| Formula | Symmetry | Case | observed | Method | Result |
|---|---|---|---|---|---|
| L21 Ni2MnIn | - | - | a = 6.071 Å (L2_1, X-ray diffraction) | PBEsol | lattice parameter along the a axis 5.959 Å; crystal density 9.013 g cm⁻³; average nearest-neighbor distance 2.580 Å; shortest interatomic distance 2.580 Å |
| trigonal AgAlS2 | P3m1 | substitutional Co impurity at the Ag site, 11.1% Co doping | - | HSE06 | lattice parameter along the a axis 3.516 Å; c-axis length 6.810 Å; average bond length at the dopant site (4 nearest neighbors) 2.508 Å; ΔV_atom/V_atom -0.879 % |
| monoclinic La2Zn5Sn | P21/m | - | - | r2SCAN | lattice parameter along the a axis 4.538 Å; b lattice parameter 9.103 Å; c-axis length 8.663 Å |
| tetragonal La2AuSb4 | P-4m2 | - | - | r2SCAN | lattice parameter along the a axis 4.504 Å; c-axis length 10.09 Å |